Relaxed structures from a DFT study of these cases:
- bis(cyclopentadienyl)dihydridomolybdenum adsorbed on a full inhibitor layer of aniline (bound by aniline → C6H6N* + ½ H2; 2.7 per nm²) on bare W(110)
- the reaction MoCp2H2 → MoH(C5H5)2* + H* (MoCp2H2 = bis(cyclopentadienyl)dihydridomolybdenum) at a full inhibitor layer of aniline (bound by aniline → C6H6N* + ½ H2; 2.7 per nm²) on bare W(110)
- the reaction MoCp2H2 → C10H11Mo* + H* (by C-H scission; MoCp2H2 = bis(cyclopentadienyl)dihydridomolybdenum) at a full inhibitor layer of aniline (bound by aniline → C6H6N* + ½ H2; 2.7 per nm²) on bare W(110)
- the reaction [C6H6N]* + MoCp2H2 → H* + [C6H6N]MoH(C5H5)2* (MoCp2H2 = bis(cyclopentadienyl)dihydridomolybdenum) at a full inhibitor layer of aniline (bound by aniline → C6H6N* + ½ H2; 2.7 per nm²) on bare W(110)
- bis(cyclopentadienyl)dihydridomolybdenum adsorbed on a full inhibitor layer of aniline (bound by aniline → C6H6N* + ½ H2; 2.7 per nm²), less one molecule per cell, on bare W(110)
- the reaction MoCp2H2 → MoH(C5H5)2* + H* (MoCp2H2 = bis(cyclopentadienyl)dihydridomolybdenum) at a full inhibitor layer of aniline (bound by aniline → C6H6N* + ½ H2; 2.7 per nm²), less one molecule per cell, on bare W(110)

They can include metastable forms and reference structures, such as a clean host or a free molecule. Learned potentials proposed many of the starting structures, and made any amorphous part.

A slab (C34H36MoN4W84), relaxed in r2SCAN+rVV10 with the first 42 atoms held:
159
Lattice="12.9382 0 0 -5.9863 11.47 0 0 0 30" pbc="T T F"
W 3.862 0.273 6
W 11.586 0.819 6
W 6.373 1.365 6
W 1.159 1.912 6
W 8.883 2.458 6
W 3.669 3.004 6
W -1.545 3.55 6
W 6.179 4.096 6
W 0.965 4.643 6
W 8.69 5.189 6
W 3.476 5.735 6
W -1.738 6.281 6
W 5.986 6.827 6
W 0.772 7.374 6
W 8.497 7.92 6
W 3.283 8.466 6
W -1.931 9.012 6
W 5.793 9.558 6
W 0.579 10.104 6
W -4.635 10.651 6
W 3.09 11.197 6
W 0 0 8.235
W 7.724 0.546 8.235
W 2.51 1.092 8.235
W 10.235 1.639 8.235
W 5.021 2.185 8.235
W -0.193 2.731 8.235
W 7.531 3.277 8.235
W 2.317 3.823 8.235
W 10.042 4.37 8.235
W 4.828 4.916 8.235
W -0.386 5.462 8.235
W 7.338 6.008 8.235
W 2.124 6.554 8.235
W -3.09 7.101 8.235
W 4.635 7.647 8.235
W -0.579 8.193 8.235
W 7.145 8.739 8.235
W 1.931 9.285 8.235
W -3.283 9.832 8.235
W 4.441 10.378 8.235
W -0.772 10.924 8.235
W 3.871 0.272 10.446
W 0.76 7.403 10.433
W 3.287 8.452 10.445
W 0.59 10.108 10.432
W 3.114 11.169 10.417
W 11.592 0.84 10.462
W 6.35 1.364 10.463
W 1.154 1.914 10.528
W 8.889 2.464 10.479
W 3.637 3.012 10.482
W -1.55 3.552 10.452
W 6.199 4.077 10.46
W 0.964 4.646 10.495
W 8.696 5.185 10.478
W 3.46 5.743 10.484
W -1.753 6.29 10.479
W 5.996 6.82 10.461
W 8.494 7.921 10.494
W -1.934 9.022 10.485
W 5.809 9.554 10.518
W -4.629 10.653 10.508
W 7.85 0.532 12.575
W 10.257 1.714 12.606
W 4.843 4.868 12.629
W -0.387 5.515 12.555
W 7.3 5.995 12.649
W -0.603 8.244 12.628
W -3.281 9.799 12.644
W 4.404 10.416 12.579
W 2.629 1.065 12.699
W 5.033 2.157 12.653
W -0.177 2.769 12.687
W 7.512 3.282 12.715
W 9.991 4.367 12.674
W 2.072 6.564 12.659
W -3.036 7.108 12.721
W 4.62 7.632 12.713
W 7.097 8.73 12.71
W 1.923 9.242 12.675
W -0.688 10.932 12.706
W 12.787 0.009 12.831
W 2.276 3.903 12.862
N 6.314 2.166 14.354
N 2.68 5.564 14.419
C 6.649 0.766 14.546
N 0.992 3.122 14.472
N 9.936 5.7 14.46
C 4.056 5.988 14.588
C -5.105 10.378 14.625
C -3.753 11.043 14.582
C 8.068 0.483 14.732
C 1.006 1.72 14.703
C 2.482 10.54 14.667
C 2.283 1.032 14.818
C 5.019 4.927 14.811
C 6.431 5.3 14.847
H 9.026 5.467 14.843
C 5.806 7.718 14.82
C 0.099 9.832 14.771
C -0.354 11.219 14.849
C 6.843 6.673 14.874
C 4.399 7.371 14.878
C 1.524 9.473 14.855
C -0.231 1.069 15.023
H -0.722 7.025 15.03
H 7.878 9.349 14.989
H 3.506 10.344 15.011
H -2.968 10.499 15.118
C 6.669 11.13 15.076
H 6.005 2.629 15.213
H 0.57 3.674 15.217
H -0.588 9.106 15.211
H 8.697 1.2 15.254
H 11.858 1.674 15.325
H 7.1 4.577 15.308
H 2.134 5.537 15.28
H 6.045 8.646 15.324
H 4.696 4.058 15.37
H 7.751 6.917 15.417
H 3.694 8.012 15.393
H 4.786 0.018 15.474
H 3.016 1.423 15.517
C -2.054 5.408 15.469
H 1.788 8.626 15.481
H 5.825 10.629 15.531
C -0.888 6.157 15.658
H 2.776 3.454 16.184
H 9.745 3.737 16.195
C 10.64 4.336 16.345
H 4.85 2.294 16.736
C 0.003 5.843 16.686
H 0.875 6.472 16.841
H 7.192 1.552 16.937
C 2.892 3.502 17.255
C -1.411 4.03 17.365
C -0.248 4.782 17.545
H 4.071 5.375 17.528
H 1.82 1.677 17.923
C 6.876 1.862 17.92
H 7.267 4.066 17.923
H -1.627 3.201 18.029
C 3.588 4.515 17.966
H 4.126 0.995 18.171
C 2.384 2.559 18.18
H 0.44 4.55 18.347
Mo 4.698 2.561 18.395
C 6.889 3.191 18.429
H 0.228 11.406 18.803
C 6.358 0.998 18.914
C 3.496 4.187 19.358
C 2.751 2.969 19.494
C 6.373 3.129 19.765
C 6.037 1.768 20.063
H 3.894 4.773 20.17
H 2.474 2.479 20.413
H 6.286 3.962 20.443
H 5.656 1.386 20.996

A slab (C34H36MoN4W84), relaxed in r2SCAN+rVV10 with the first 42 atoms held:
159
Lattice="12.9382 0 0 -5.9863 11.47 0 0 0 30" pbc="T T F"
W 3.862 0.273 6
W 11.586 0.819 6
W 6.373 1.365 6
W 1.159 1.912 6
W 8.883 2.458 6
W 3.669 3.004 6
W -1.545 3.55 6
W 6.179 4.096 6
W 0.965 4.643 6
W 8.69 5.189 6
W 3.476 5.735 6
W -1.738 6.281 6
W 5.986 6.827 6
W 0.772 7.374 6
W 8.497 7.92 6
W 3.283 8.466 6
W -1.931 9.012 6
W 5.793 9.558 6
W 0.579 10.104 6
W -4.635 10.651 6
W 3.09 11.197 6
W 0 0 8.235
W 7.724 0.546 8.235
W 2.51 1.092 8.235
W 10.235 1.639 8.235
W 5.021 2.185 8.235
W -0.193 2.731 8.235
W 7.531 3.277 8.235
W 2.317 3.823 8.235
W 10.042 4.37 8.235
W 4.828 4.916 8.235
W -0.386 5.462 8.235
W 7.338 6.008 8.235
W 2.124 6.554 8.235
W -3.09 7.101 8.235
W 4.635 7.647 8.235
W -0.579 8.193 8.235
W 7.145 8.739 8.235
W 1.931 9.285 8.235
W -3.283 9.832 8.235
W 4.441 10.378 8.235
W -0.772 10.924 8.235
W 3.87 0.272 10.445
W 0.76 7.403 10.433
W 3.287 8.452 10.445
W 0.591 10.108 10.432
W 3.114 11.17 10.418
W 11.591 0.84 10.461
W 6.351 1.364 10.465
W 1.153 1.914 10.528
W 8.888 2.463 10.481
W 3.636 3.011 10.481
W -1.55 3.552 10.452
W 6.199 4.077 10.46
W 0.964 4.646 10.495
W 8.696 5.185 10.478
W 3.459 5.744 10.483
W -1.753 6.29 10.479
W 5.996 6.82 10.46
W 8.494 7.92 10.493
W -1.934 9.021 10.484
W 5.809 9.554 10.518
W -4.629 10.652 10.507
W 7.853 0.53 12.586
W 10.259 1.714 12.605
W 4.842 4.87 12.626
W -0.387 5.516 12.556
W 7.3 5.994 12.649
W -0.603 8.244 12.629
W -3.282 9.797 12.642
W 4.405 10.416 12.578
W 2.626 1.064 12.699
W 5.029 2.161 12.655
W -0.177 2.769 12.687
W 7.509 3.281 12.718
W 9.991 4.366 12.674
W 2.071 6.565 12.658
W -3.036 7.107 12.722
W 4.619 7.633 12.712
W 7.097 8.73 12.709
W 1.922 9.244 12.674
W -0.69 10.933 12.7
W 12.786 0.009 12.83
W 2.276 3.902 12.861
N 6.294 2.163 14.359
N 2.678 5.562 14.418
C 6.622 0.761 14.539
N 0.996 3.119 14.471
N 9.939 5.699 14.462
C 4.053 5.987 14.588
C -5.112 10.375 14.622
C -3.758 11.037 14.58
C 8.04 0.481 14.744
C 1.006 1.717 14.702
C 2.456 10.538 14.678
C 2.281 1.026 14.818
C 5.019 4.929 14.809
C 6.429 5.302 14.85
C 5.8 7.719 14.822
C 0.073 9.826 14.762
C -0.382 11.213 14.841
H 9.031 5.465 14.851
C 6.838 6.676 14.874
C 4.394 7.37 14.879
C 1.499 9.468 14.854
C -0.233 1.068 15.02
H 7.87 9.345 14.984
H 3.478 10.343 15.025
H -0.737 7.042 15.054
H -2.975 10.488 15.114
C 6.664 11.129 15.074
H 6.025 2.627 15.23
H 0.58 3.671 15.22
H -0.616 9.101 15.199
H 8.649 1.196 15.292
H 11.857 1.674 15.321
H 7.094 4.583 15.324
H 2.13 5.533 15.277
H 6.037 8.647 15.328
H 4.698 4.055 15.36
H 7.747 6.919 15.417
H 3.687 8.012 15.389
H 4.749 0.013 15.452
H 3.016 1.416 15.518
C -2.042 5.397 15.459
H 1.761 8.623 15.484
H 5.818 10.63 15.528
C -0.886 6.157 15.661
H 2.835 3.436 16.186
H 9.781 3.698 16.153
C 10.67 4.302 16.314
H 4.829 2.13 16.747
C 0.017 5.828 16.673
H 0.882 6.464 16.838
H 6.684 0.543 17.059
C 2.964 3.484 17.256
C -1.368 3.98 17.316
C -0.211 4.74 17.504
H 4.039 5.411 17.516
H 5.799 3.753 17.718
H 1.974 1.604 17.945
C 6.419 0.921 18.033
H -1.565 3.129 17.959
C 3.586 4.54 17.963
C 2.53 2.497 18.187
H 7.855 2.595 18.309
H 0.489 4.492 18.292
Mo 4.792 2.571 18.372
H -1.24 11.043 18.636
C 7.041 2.004 18.697
C 5.372 0.423 18.856
C 3.559 4.232 19.349
C 2.896 2.968 19.49
C 6.395 2.205 19.947
C 5.364 1.215 20.051
H 3.938 4.855 20.143
H 2.68 2.473 20.423
H 6.668 2.935 20.691
H 4.716 1.068 20.9

A slab (C34H36MoN4W84), relaxed in r2SCAN+rVV10 with the first 42 atoms held:
159
Lattice="12.9382 0 0 -5.9863 11.47 0 0 0 30" pbc="T T F"
W 3.862 0.273 6
W 11.586 0.819 6
W 6.373 1.365 6
W 1.159 1.912 6
W 8.883 2.458 6
W 3.669 3.004 6
W -1.545 3.55 6
W 6.179 4.096 6
W 0.965 4.643 6
W 8.69 5.189 6
W 3.476 5.735 6
W -1.738 6.281 6
W 5.986 6.827 6
W 0.772 7.374 6
W 8.497 7.92 6
W 3.283 8.466 6
W -1.931 9.012 6
W 5.793 9.558 6
W 0.579 10.104 6
W -4.635 10.651 6
W 3.09 11.197 6
W 0 0 8.235
W 7.724 0.546 8.235
W 2.51 1.092 8.235
W 10.235 1.639 8.235
W 5.021 2.185 8.235
W -0.193 2.731 8.235
W 7.531 3.277 8.235
W 2.317 3.823 8.235
W 10.042 4.37 8.235
W 4.828 4.916 8.235
W -0.386 5.462 8.235
W 7.338 6.008 8.235
W 2.124 6.554 8.235
W -3.09 7.101 8.235
W 4.635 7.647 8.235
W -0.579 8.193 8.235
W 7.145 8.739 8.235
W 1.931 9.285 8.235
W -3.283 9.832 8.235
W 4.441 10.378 8.235
W -0.772 10.924 8.235
W 3.872 0.273 10.437
W 11.59 0.841 10.45
W 0.757 7.392 10.418
W 3.294 8.447 10.425
W 0.584 10.095 10.428
W 3.112 11.175 10.423
W 6.367 1.371 10.482
W 1.148 1.928 10.518
W 8.882 2.461 10.497
W 3.647 3.015 10.469
W -1.544 3.562 10.458
W 6.204 4.073 10.466
W 0.96 4.649 10.494
W 8.69 5.175 10.515
W 3.464 5.743 10.465
W -1.746 6.282 10.494
W 5.998 6.808 10.463
W 8.492 7.911 10.493
W -1.936 9.015 10.487
W 5.804 9.551 10.507
W -4.633 10.663 10.489
W 10.278 1.645 12.563
W 4.836 4.837 12.627
W -0.462 5.52 12.623
W 2.061 6.577 12.606
W 1.947 9.242 12.602
W -3.269 9.83 12.632
W 4.412 10.401 12.592
W 7.837 0.505 12.654
W 2.613 1.073 12.665
W 5.033 2.148 12.67
W -0.164 2.767 12.704
W 10.011 4.342 12.718
W 7.293 6.028 12.702
W 4.625 7.621 12.709
W -0.601 8.254 12.718
W 7.074 8.758 12.66
W -0.713 10.914 12.67
W 12.784 0.01 12.811
W 7.575 3.227 12.82
W 2.273 3.942 12.821
W -3.113 7.159 12.79
H -2.114 5.74 13.807
H -3.252 8.46 14.089
N 6.1 1.968 14.447
N 1.105 3.174 14.431
N 2.56 5.641 14.38
C 6.436 0.556 14.541
C 3.939 5.999 14.55
C -3.745 11.1 14.52
N 8.903 3.937 14.566
C -5.097 10.455 14.616
C 1.137 1.785 14.655
C -0.087 9.554 14.708
C 2.302 10.381 14.71
C 7.84 0.294 14.79
C 2.379 1.072 14.79
C 4.781 4.847 14.782
H 8.609 4.877 14.811
C 6.203 5.077 14.752
H 0.1 6.553 14.828
C 5.849 7.535 14.81
C 1.38 9.278 14.77
C -0.546 10.986 14.801
C -0.124 1.171 14.949
C 6.784 6.391 14.881
C 4.412 7.338 14.875
H 10.377 1.765 14.977
H 7.859 9.427 14.961
H -2.942 10.512 14.955
H 6.779 4.257 15.147
H 3.313 10.208 15.096
C 6.71 11.236 15.055
H 0.711 3.727 15.201
H 2.014 5.628 15.245
H -0.882 1.83 15.33
H 5.942 2.424 15.347
H 4.366 4.016 15.344
H 1.682 8.388 15.305
H 6.186 8.449 15.294
H 8.354 0.977 15.441
Mo -1.777 7.789 15.362
H 3.774 8.037 15.404
H 3.135 1.452 15.47
H 5.851 10.769 15.521
H -1.37 11.228 15.464
H -1.456 4.478 15.633
H 7.612 6.478 15.572
H -0.512 9.046 15.681
C 9.102 3.259 15.785
C 9.946 2.16 15.895
C -0.116 6.266 15.894
H 8.285 8.108 16.07
C -0.653 4.947 16.184
C -3.686 8.009 16.524
H -3.026 10.143 16.791
H 7.758 4.517 16.916
H 9.408 5.802 16.937
C 0.919 6.48 16.892
C -2.815 9.09 16.88
C 8.447 3.68 16.955
C -3.127 6.796 17.018
H 1.527 7.369 16.99
C 10.188 1.536 17.11
H 10.865 0.691 17.154
C -0.023 4.44 17.299
C -1.723 8.516 17.599
C 0.958 5.392 17.735
C -1.935 7.128 17.694
H -0.248 3.496 17.78
H -0.879 9.052 18.007
C 8.676 3.053 18.173
H -1.265 6.424 18.159
C 9.561 1.987 18.266
H 1.603 5.281 18.596
H 8.163 3.414 19.057
H 9.751 1.507 19.218

A slab (C24H24N4W84), relaxed in r2SCAN+rVV10 with the first 42 atoms held:
136
Lattice="12.9382 0 0 -5.9863 11.47 0 0 0 25" pbc="T T F"
W 3.862 0.273 6
W 11.586 0.819 6
W 6.373 1.365 6
W 1.159 1.912 6
W 8.883 2.458 6
W 3.669 3.004 6
W -1.545 3.55 6
W 6.179 4.096 6
W 0.965 4.643 6
W 8.69 5.189 6
W 3.476 5.735 6
W -1.738 6.281 6
W 5.986 6.827 6
W 0.772 7.374 6
W 8.497 7.92 6
W 3.283 8.466 6
W -1.931 9.012 6
W 5.793 9.558 6
W 0.579 10.104 6
W -4.635 10.651 6
W 3.09 11.197 6
W 0 0 8.235
W 7.724 0.546 8.235
W 2.51 1.092 8.235
W 10.235 1.639 8.235
W 5.021 2.185 8.235
W -0.193 2.731 8.235
W 7.531 3.277 8.235
W 2.317 3.823 8.235
W 10.042 4.37 8.235
W 4.828 4.916 8.235
W -0.386 5.462 8.235
W 7.338 6.008 8.235
W 2.124 6.554 8.235
W -3.09 7.101 8.235
W 4.635 7.647 8.235
W -0.579 8.193 8.235
W 7.145 8.739 8.235
W 1.931 9.285 8.235
W -3.283 9.832 8.235
W 4.441 10.378 8.235
W -0.772 10.924 8.235
W 11.596 0.842 10.447
W -1.555 3.567 10.426
W 0.755 7.396 10.443
W 3.284 8.443 10.438
W 0.587 10.104 10.44
W 3.114 11.169 10.424
W 3.872 0.265 10.462
W 6.366 1.375 10.481
W 1.161 1.929 10.495
W 8.892 2.469 10.491
W 3.651 3.012 10.488
W 6.206 4.077 10.471
W 0.963 4.646 10.488
W 8.678 5.168 10.489
W 3.456 5.739 10.489
W -1.759 6.283 10.467
W 5.991 6.82 10.48
W 8.491 7.921 10.489
W -1.917 9.029 10.471
W 5.8 9.544 10.505
W -4.626 10.649 10.482
W 7.868 0.526 12.612
W 10.295 1.668 12.569
W 4.834 4.83 12.634
W -0.447 5.498 12.575
W -3.114 7.136 12.613
W -0.621 8.217 12.644
W 4.401 10.382 12.568
W 12.875 0.071 12.668
W 2.612 1.085 12.673
W 5.069 2.143 12.673
W -0.189 2.806 12.665
W 10.03 4.383 12.715
W 7.297 6.05 12.682
W 2.066 6.541 12.663
W 4.616 7.622 12.737
W 1.931 9.225 12.652
W -3.321 9.807 12.706
W -0.68 10.913 12.716
W 7.574 3.236 12.824
W 7.116 8.796 12.78
W 2.237 3.857 12.879
N 6.263 2.073 14.425
N 1.001 2.749 14.453
N 2.545 5.568 14.459
C 6.616 0.673 14.567
C 1.156 1.313 14.61
N 9.032 4.059 14.568
C 3.932 5.944 14.605
C 6.243 5.079 14.72
C 0.099 9.73 14.707
C 2.468 10.482 14.679
C 8.028 0.406 14.772
C 2.465 0.749 14.846
C 4.816 4.821 14.791
H 8.637 4.963 14.801
C 5.84 7.516 14.827
C 1.531 9.391 14.819
C -4.621 9.879 14.791
C -3.423 10.743 14.773
C -0.367 11.116 14.845
C -0.011 0.505 14.855
C 6.807 6.404 14.87
C 4.401 7.292 14.895
C 7.024 10.554 14.852
H 3.496 10.302 15.024
H 11.056 2.463 15.051
H 6.841 4.268 15.102
H -0.576 8.971 15.121
H 12.028 0.957 15.226
H 8.619 1.108 15.342
H 6.044 2.527 15.313
H 0.722 3.226 15.309
H 4.438 3.962 15.338
H 1.983 5.648 15.303
H 6.181 10.06 15.314
H -2.601 10.302 15.323
H 3.765 7.99 15.428
H 6.164 8.388 15.376
H 1.797 8.539 15.435
H -4.512 8.98 15.391
H 3.151 1.306 15.478
H -1.195 11.375 15.491
H 7.636 6.527 15.567
C 9.318 3.413 15.789
C 10.405 2.551 15.921
C 8.525 3.65 16.924
H 7.71 4.363 16.875
C 10.661 1.895 17.12
H 11.516 1.234 17.204
C 8.781 2.992 18.118
C 9.84 2.098 18.223
H 8.148 3.187 18.976
H 10.039 1.586 19.156

A slab (C34H36MoN4W84), relaxed in r2SCAN+rVV10 with the first 42 atoms held:
159
Lattice="12.9382 0 0 -5.9863 11.47 0 0 0 30" pbc="T T F"
W 3.862 0.273 6
W 11.586 0.819 6
W 6.373 1.365 6
W 1.159 1.912 6
W 8.883 2.458 6
W 3.669 3.004 6
W -1.545 3.55 6
W 6.179 4.096 6
W 0.965 4.643 6
W 8.69 5.189 6
W 3.476 5.735 6
W -1.738 6.281 6
W 5.986 6.827 6
W 0.772 7.374 6
W 8.497 7.92 6
W 3.283 8.466 6
W -1.931 9.012 6
W 5.793 9.558 6
W 0.579 10.104 6
W -4.635 10.651 6
W 3.09 11.197 6
W 0 0 8.235
W 7.724 0.546 8.235
W 2.51 1.092 8.235
W 10.235 1.639 8.235
W 5.021 2.185 8.235
W -0.193 2.731 8.235
W 7.531 3.277 8.235
W 2.317 3.823 8.235
W 10.042 4.37 8.235
W 4.828 4.916 8.235
W -0.386 5.462 8.235
W 7.338 6.008 8.235
W 2.124 6.554 8.235
W -3.09 7.101 8.235
W 4.635 7.647 8.235
W -0.579 8.193 8.235
W 7.145 8.739 8.235
W 1.931 9.285 8.235
W -3.283 9.832 8.235
W 4.441 10.378 8.235
W -0.772 10.924 8.235
W 3.873 0.274 10.434
W 3.282 8.454 10.436
W 0.587 10.102 10.438
W 3.117 11.169 10.422
W 11.6 0.836 10.453
W 6.368 1.375 10.47
W 1.155 1.92 10.521
W 8.888 2.465 10.482
W 3.649 3.011 10.472
W -1.527 3.578 10.469
W 6.2 4.078 10.462
W 0.962 4.641 10.503
W 8.68 5.162 10.48
W 3.459 5.747 10.476
W -1.758 6.277 10.478
W 5.993 6.816 10.467
W 0.74 7.386 10.463
W 8.491 7.911 10.473
W -1.924 9.025 10.476
W 5.805 9.546 10.512
W -4.627 10.654 10.492
W 10.285 1.639 12.545
W 7.848 0.537 12.617
W 4.857 4.864 12.629
W 2.074 6.568 12.619
W -3.127 7.141 12.6
W -3.3 9.818 12.622
W 4.406 10.405 12.593
W 2.63 1.058 12.683
W 5.04 2.168 12.653
W -0.138 2.762 12.714
W 10.003 4.354 12.702
W 7.311 6.035 12.672
W 4.618 7.637 12.722
W -0.629 8.242 12.657
W 7.086 8.745 12.699
W 1.923 9.248 12.664
W -0.694 10.942 12.69
W 12.816 0.008 12.814
W 7.569 3.242 12.813
W 2.318 3.898 12.805
W -0.482 5.564 12.78
H -1.278 4.094 13.701
N 6.13 2.119 14.423
N 1.15 3.071 14.425
N 2.622 5.543 14.353
C 6.464 0.715 14.531
N 8.965 3.98 14.559
C 3.977 5.988 14.564
C -5.021 10.34 14.64
C 2.39 10.601 14.635
C -3.663 10.98 14.595
C 7.878 0.491 14.741
C 1.185 1.68 14.68
C 0.043 9.771 14.679
C 2.427 0.969 14.826
C 4.892 4.9 14.799
H 8.61 4.904 14.775
C 6.298 5.216 14.819
C 5.791 7.65 14.827
C 1.491 9.482 14.802
C -0.482 11.131 14.826
C -0.54 6.244 14.949
C 6.795 6.564 14.891
C 4.368 7.354 14.884
C -0.073 1.059 14.973
H 10.385 1.772 14.992
H 7.931 9.314 15.014
H 3.412 10.468 15.017
H -0.611 9.005 15.102
H -2.89 10.394 15.098
C 6.775 11.127 15.063
H 0.699 3.637 15.17
H 6.906 4.438 15.249
H 2.068 5.382 15.192
H -0.846 1.711 15.34
H 5.921 2.575 15.311
H 4.518 4.029 15.329
H 6.063 8.571 15.332
H 8.388 1.201 15.362
H 3.683 8.03 15.381
H 3.195 1.382 15.474
H -2.667 5.775 15.482
H 7.665 6.749 15.517
H 1.797 8.748 15.531
H 5.914 10.654 15.518
H -1.334 11.34 15.46
H 1.429 7.061 15.561
C 9.209 3.356 15.793
C -1.737 6.229 15.777
C 0.397 6.906 15.804
C 9.985 2.207 15.907
H -0.738 3.874 16.088
H 2.516 3.853 16.847
H 8.085 4.802 16.933
C 8.656 3.88 16.972
C -1.561 6.98 16.987
C -0.212 7.4 16.992
C 10.195 1.583 17.127
Mo -0.246 5.122 17.108
H 10.803 0.686 17.173
H 0.498 2.179 17.442
C 1.726 4.04 17.559
H -1.735 4.574 17.613
H -2.314 7.198 17.727
H 0.282 7.968 17.767
C 0.681 3.136 17.905
C 8.849 3.25 18.193
C 9.617 2.095 18.282
C 1.583 5.185 18.407
H 2.23 6.049 18.407
C -0.084 3.703 18.953
H 8.408 3.68 19.085
H 9.765 1.603 19.235
C 0.456 4.976 19.269
H -0.95 3.253 19.408
H 0.101 5.642 20.039

A slab (C34H36MoN4W84), relaxed in r2SCAN+rVV10 with the first 42 atoms held:
159
Lattice="12.9382 0 0 -5.9863 11.47 0 0 0 30" pbc="T T F"
W 3.862 0.273 6
W 11.586 0.819 6
W 6.373 1.365 6
W 1.159 1.912 6
W 8.883 2.458 6
W 3.669 3.004 6
W -1.545 3.55 6
W 6.179 4.096 6
W 0.965 4.643 6
W 8.69 5.189 6
W 3.476 5.735 6
W -1.738 6.281 6
W 5.986 6.827 6
W 0.772 7.374 6
W 8.497 7.92 6
W 3.283 8.466 6
W -1.931 9.012 6
W 5.793 9.558 6
W 0.579 10.104 6
W -4.635 10.651 6
W 3.09 11.197 6
W 0 0 8.235
W 7.724 0.546 8.235
W 2.51 1.092 8.235
W 10.235 1.639 8.235
W 5.021 2.185 8.235
W -0.193 2.731 8.235
W 7.531 3.277 8.235
W 2.317 3.823 8.235
W 10.042 4.37 8.235
W 4.828 4.916 8.235
W -0.386 5.462 8.235
W 7.338 6.008 8.235
W 2.124 6.554 8.235
W -3.09 7.101 8.235
W 4.635 7.647 8.235
W -0.579 8.193 8.235
W 7.145 8.739 8.235
W 1.931 9.285 8.235
W -3.283 9.832 8.235
W 4.441 10.378 8.235
W -0.772 10.924 8.235
W 3.873 0.274 10.435
W 3.282 8.454 10.437
W 0.587 10.103 10.438
W 3.117 11.169 10.422
W 11.6 0.836 10.453
W 6.368 1.376 10.469
W 1.155 1.92 10.521
W 8.888 2.466 10.482
W 3.649 3.012 10.473
W -1.527 3.578 10.468
W 6.2 4.079 10.462
W 0.962 4.641 10.503
W 8.68 5.163 10.479
W 3.459 5.748 10.476
W -1.757 6.278 10.478
W 5.994 6.816 10.466
W 0.74 7.386 10.463
W 8.492 7.912 10.472
W -1.923 9.026 10.476
W 5.806 9.547 10.512
W -4.627 10.655 10.492
W 10.285 1.64 12.546
W 7.849 0.539 12.614
W 4.858 4.864 12.63
W 2.075 6.569 12.619
W -3.127 7.142 12.599
W -3.3 9.819 12.623
W 4.406 10.407 12.594
W 2.631 1.06 12.684
W 5.04 2.169 12.653
W -0.14 2.763 12.713
W 10.004 4.355 12.701
W 7.31 6.037 12.67
W 4.618 7.636 12.722
W -0.629 8.243 12.657
W 7.086 8.745 12.699
W 1.923 9.247 12.667
W -0.693 10.943 12.69
W 12.816 0.008 12.815
W 7.568 3.243 12.813
W 2.316 3.899 12.806
W -0.481 5.564 12.779
H -1.279 4.096 13.701
N 6.137 2.124 14.421
N 1.145 3.07 14.424
N 2.622 5.547 14.354
C 6.472 0.72 14.529
N 8.964 3.984 14.559
C 3.977 5.991 14.565
C -5.014 10.339 14.644
C 2.4 10.606 14.626
C -3.658 10.983 14.598
C 7.887 0.497 14.736
C 1.184 1.68 14.679
C 0.054 9.775 14.679
C 2.429 0.973 14.827
C 4.891 4.903 14.801
H 8.609 4.908 14.771
C 6.298 5.219 14.817
C 5.792 7.653 14.825
C 1.502 9.487 14.803
C -0.474 11.135 14.825
C -0.534 6.241 14.948
C 6.796 6.567 14.888
C 4.368 7.357 14.883
C -0.072 1.056 14.976
H 10.385 1.778 15.001
H 7.94 9.315 15.021
H 3.424 10.475 15.006
H -0.599 9.008 15.103
H -2.883 10.399 15.099
C 6.78 11.124 15.065
H 0.694 3.637 15.168
H 6.906 4.441 15.247
H 2.066 5.391 15.193
H -0.847 1.705 15.341
H 5.926 2.579 15.308
H 4.519 4.033 15.333
H 6.064 8.574 15.331
H 8.398 1.206 15.358
H 3.684 8.034 15.38
H 3.194 1.388 15.475
H -2.657 5.753 15.481
H 7.665 6.751 15.516
H 1.809 8.761 15.539
H 5.92 10.649 15.52
H -1.327 11.343 15.459
H 1.425 7.08 15.56
C 9.21 3.367 15.796
C -1.732 6.217 15.775
C 0.395 6.915 15.803
C 9.986 2.218 15.915
H -0.757 3.87 16.112
H 2.526 3.842 16.791
H 8.09 4.821 16.93
C 8.662 3.899 16.973
C -1.564 6.975 16.981
C -0.221 7.408 16.988
C 10.202 1.603 17.139
Mo -0.226 5.126 17.103
H 10.81 0.706 17.188
H 0.517 2.181 17.446
C 1.753 4.039 17.518
H -1.707 4.59 17.648
H -2.32 7.184 17.722
H 0.267 7.979 17.765
C 0.713 3.143 17.896
C 8.863 3.28 18.198
C 9.629 2.124 18.292
H 2.283 6.055 18.334
C 1.634 5.192 18.357
C -0.027 3.723 18.955
H 8.425 3.716 19.089
H 9.783 1.64 19.249
C 0.524 4.997 19.246
H -0.884 3.279 19.434
H 0.191 5.671 20.018
